Computed values

According to transition-state theory on optB88-vdW//r2SCAN+rVV10, the reaction Mo(CO)5* + H2 → Mo(CO)4(H2)* + CO on amorphous Si3N4 with 4.3 NH2 and 4.3 NH per nm², carrying the product of Mo(CO)6 → Mo(CO)5* + CO (A = 1.16 nm², P = 10 Pa) (remark: not checked against measurements; its edge-sharing tetrahedra may be unusually reactive; one patch of a glass that a learned potential made; the ligand could probably leave far faster unaided; the slab has a lower form) has a log10 of the net turnover frequency in s⁻¹ at 150 °C, neglecting competing reactions of -10.2, a log10 of the net turnover frequency in s⁻¹ at 250 °C, neglecting competing reactions of -7.1, a log10 of the net turnover frequency in s⁻¹ at 350 °C, neglecting competing reactions of -5.0 and a log10 of the net turnover frequency in s⁻¹ at 450 °C, neglecting competing reactions of -3.5. According to optB88-vdW//PBE0-D3(BJ), the gas-phase reaction WO2Cl → WOCl + O (remark: not checked against measurements) has a molar reaction enthalpy at 298 K of 734.1 kJ/mol. At the PBE0-D3(BJ)//ωB97X-D3(BJ) level, gaseous GaHCl (name: chlorohydridogallium) (remark: not checked against measurements) shows a vertical ionisation energy (VIE) of 8.67 eV, an adiabatic ionization energy of 7.57 eV, an EA_v of 1.35 eV, an AEA of 1.88 eV and a negative-ion vertical detachment energy of 2.27 eV. At the r2SCAN meta-GGA level, interstitial H next to interstitial H in HfSiO4 (space group I41/amd) (charge -2, C2 symmetry, atom: one of the defect's two H, with 2 Si as neighbours) shows a Si–H–Si valence angle of 161 degrees. According to RPBE//r2SCAN+rVV10, the removal of one surface atom as GaBr3(g) on restructured clean β-Ga2O3(010) after O-to-Br exchange of 5.1 O nm⁻² at 2 Br per O removed (periodic surface cell, 1.37 nm² in area) (remark: not checked against measurements; a rebuilt layer, which a real surface needn't reach; an upper bound) has a removal energy at the easiest site found, with any ligands taken from the surface of -0.54 eV. According to HISS + transition-state theory with r2SCAN prefactors, a single H substituting for one O in amorphous In–Ga oxide of composition In:Ga = 1:2 (average over sites) (remark: a learned potential made the glass; not checked against measurements) has a log₁₀ Γ (Γ in s⁻¹), minimum-barrier hop from metal-bonded H to hydroxyl, charge +1, T = 100 °C of -5.8, a log₁₀ Γ (Γ in s⁻¹), minimum-barrier hop from metal-bonded H to hydroxyl, charge +1, T = 250 °C of -0.3 and a log₁₀ Γ (Γ in s⁻¹), minimum-barrier hop from metal-bonded H to hydroxyl, charge +1, T = 400 °C of 2.7. According to RPBE on rescaled rev-vdW-DF2 geometries, substitutional Hf at a top-layer Si site of the Si-terminated Mo3Si(110) surface (remark: the same calculation in rev-vdW-DF2 missed its lab check on pure metals) has a substitutional energy of Hf at the Si site (μ_Hf and μ_Si from the pure solids) of 1.53 eV and a ΔE_seg (this site minus the equivalent site at 3.2 Å depth) of -0.32 eV. According to r2SCAN meta-GGA, near-interface N vacancy in Si3N4/Si(001) (depth 2.4 Å in a-Si3N4 from interface 1, site with 3 Si bonds, Fermi level at the Si valence-band maximum, referenced to N2 molecules) (remark: one site in one model; not checked against measurements) has a defect formation energy E_f for q = 0 of 4.48 eV and a defect formation energy E_f for q = -1 of 4.35 eV. At the transition-state theory on rev-vdW-DF2//r2SCAN+rVV10 level, the reaction O-H* + MoO2Cl2 → O-MoO2Cl* + HCl at a full inhibitor layer of butylphosphonic acid (bound by BuPO3H2 + OH* → PC4H10O3* + H2O; 4.5 per nm²) on hydroxylated monoclinic ZrO2 (-111) surface with a bridging OH density of 4.5 nm⁻² (A = 1.33 nm², P = 10 Pa) (remark: not checked against measurements; from a constrained structure, not a true saddle; the reference layer relaxed to a lower form; with estimated vibrations) shows a common logarithm of the forward reaction rate coefficient (per second, from the adsorbed state) at 400 °C of -15.5. At the B3LYP-D4/C-PCM level, the aqueous cleavage of the Si-Si bond of SiH(OH)-SiH2 in the ring SiH(OH)(SiH2)4 (a cluster model of amorphous silicon) by water (direct pathway with no adduct intermediate, in pure water, 3 extra water molecules treated explicitly) (remark: this method missed its lab check) shows a Gibbs free energy increase at 25 °C between the two points that define the ωB97M-V barrier of 99.4 kJ/mol. According to r2SCAN+rVV10, a Cl atom (bonded to Si, and to Ru of the surface) of intact adsorbed SiMe3Cl on Ru(0001)-(2×2) with 0.25 ML of O in hcp sites (0.99 nm⁻² coverage) (remark: at best metastable, as a reacted form is lower) has a Cl-Si bond distance of 2.15 Å, a Cl(adsorbate)-Ru(surface) bond distance of 2.54 Å and a Δz above the uppermost heavy atom of the adsorbate-free surface of 1.3 Å. At the r2SCAN+rVV10 level, Ca-doped polar orthorhombic Hf0.5Zr0.5O2 (Pca2₁) with Ca on 3.12% of cation sites and charge-compensating vacancies on 1.56% of O sites ((001) film, in-plane biaxial strain +1%, a single quasi-random Zr16Hf15CaO63 configuration, best (lowest) unconstrained path found for reversing P in 32 f.u.) shows a volume per cation at the transition state of 34.35 Å³ and a calculated band gap (at the transition state) of 4.0 eV. According to r2SCAN meta-GGA, an O atom (bonded to 2 In and 2 Ga; 3.00 Å from the defect) at an O vacancy holding one H (charge +1; as H on metal; the missing O was bonded to 2 In and 2 Ga; nearest metals Ga at 1.8 Å, Ga at 2.0 Å, In at 2.3 Å, In at 2.4 Å and Ga at 3.4 Å) in amorphous multicomponent oxide with In, Ga and Zn cations in a mole ratio of 4:1:1 (remark: such values missed their lab check; a learned potential made the glass) has a ¹⁷O quadrupolar coupling constant C_Q of 1.54 MHz and an asymmetry parameter η of the electric field gradient tensor of 0.27. According to r2SCAN meta-GGA, Cl_O in low-density a-InGaZnO4 (5.24 g/cm³) (3-fold O site, pre-defect distances 1.82/1.89 Å to Ga and 2.03 Å to Zn) (remark: a learned potential made the glass; not checked against measurements; one site in one model) has a reaction energy for filling the oxygen vacancy with ½Cl2 (charge state 0 → +1, Fermi level at the CBM, negative if favorable) of -2.95 eV and a reaction energy for filling the oxygen vacancy with ½Cl2 (charge state +2 → +1, Fermi level at the CBM, negative if favorable) of -2.35 eV. At the ωB97M-V with measured sublimation enthalpies level, the reaction Ir(cod)Cp(g) + 13/2 N2H4(g) → Ir(s) + 13 HCN(g) + 15 H2(g) (cod: 1,5-cyclooctadiene) (remark: this method missed its lab check) shows a ΔH_r at 298 K of 10.92 eV. At the r2SCAN+rVV10 level, the reaction MoO2Cl2 → MoO2Cl* + Cl* on bare cubic TaN(100), distorted (1.54 nm² cell) (remark: a structure isn't fully relaxed; the ideal slab's distortion is peculiar to this cell; the saddle may be that of another motion) shows a Bader partial charge on the reacting Ta atom in the transition-state structure of 2.01 e, a Bader partial charge on the reacting N atom in the transition-state structure of -1.63 e, a Bader partial charge on the reacting Mo atom in the transition-state structure of 1.57 e and a Bader partial charge on the reacting Cl atom in the transition-state structure of -0.69 e. According to r2SCAN-D4//ωB97X-D3(BJ), gaseous GeMe3(NEtMe) (name: (ethylmethylamino)trimethylgermane) (remark: not checked against measurements) has a vertical ionisation energy (VIE) of 7.34 eV and an adiabatic ionization energy of 6.87 eV. At the scalar-relativistic CCSD(T) level, an isolated neutral K–Tc atom pair (lowest state found, E(AB) − E(A) − E(B)) (remark: not checked against measurements; less sure, as one determinant describes the pair poorly) shows a potential energy of interaction with the atoms 2.4 Å apart of 0.399 eV and a potential energy of interaction with the atoms 2.6 Å apart of -0.103 eV. According to HSE06-D3(BJ)//r2SCAN+rVV10, an α-cristobalite SiO2(101) slab with a surface concentration of 4.9 F atoms per nm² (periodic surface cell, 1.63 nm² in area) has an E_HOMO of the slab (vs. vacuum level) of -10.29 eV and an E_CBM − E_vac of the slab of -2.06 eV. According to ωB97M-V/SMD//B3LYP-D4, low-k OSG Si-C hydrolysis (aqueous, ethylenediamine-assisted, cluster model Si(OH)3-CH3) (3 added explicit waters, c(etchant) = 1 mol/L, along the associative path) (remark: this method missed its lab check) has a relative Gibbs energy of the pre-reactive complex (25 °C, separated reactants as zero) of 11.9 kJ/mol, a free energy of TS1 (Si–O formation with H transfer) relative to the isolated reactants at 25 °C of 62.4 kJ/mol, a G(adduct intermediate) − G(separated reactants) at 25 °C of 56.2 kJ/mol, a G_rel(TS2) at 25 °C (Si–C bond rupture and H transfer, separated reactants = 0) of 153.5 kJ/mol and a ΔG_PC relative to isolated reactants (T = 25 °C) of -86.3 kJ/mol. At the DD-PBE0 on r2SCAN+rVV10 geometries level, Zr-substituted rutile TiO2 (1 Zr_Ti per 8-f.u. cell) ((110)-oriented film, in-plane lattice constants fixed to those of SnO2, space group Cm (No. 8)) (remark: not checked against measurements; functionals give different space groups; for one orientation of the dopants) shows a calculated band gap of 3.6 eV. At the RPBE level, the W vacancy on Si-terminated W5Si3-type W5Si3(110) (ideal bulk-truncated surface) (remark: the same calculation in r2SCAN missed its lab check on pure metals' adatoms; its lowest form is Si vacancy plus Si on W's site; may not be converged with the cell's size; uses lower magnetic states in which it wasn't relaxed; another, rearranged cut of this plane is lower) shows a migration energy barrier in the [001] direction of 3.84 eV, a diffusion activation energy Q = E_f + E_m along [001], stoichiometric crystal at 300 °C of 5.45 eV and a transition-state energy relative to the unreconstructed defect for migration along [001] of 3.76 eV. At the DD-r2SCAN level, a vacancy of O in Si2N2O (space group Cmc21) (in its lowest form at each charge) (remark: not checked against measurements) shows an Ω_rel at q = 0 of -9.2 Å³, a dE_f/dε for biaxial strain in the (001) plane, tension positive, q = 0 of 235 meV/% and a strain coefficient of the formation energy for uniaxial stress along [100], tension positive, charge state q = 0 of 168 meV/%. According to ωB97M-V//PBE0-D3(BJ), the gas-phase reaction Ge(vinyl)Cl3 → GeHCl3 + C2H2 (remark: not checked against measurements) has an enthalpy change of the reaction at 298 K of 180.2 kJ/mol, a reaction Gibbs energy, Δ_rG, at T = 298 K and p = 1 bar of 139 kJ/mol, a reaction Gibbs energy, Δ_rG, at T = 500 K and p = 1 bar of 110 kJ/mol and a reaction Gibbs energy, Δ_rG, at T = 700 K and p = 1 bar of 80 kJ/mol.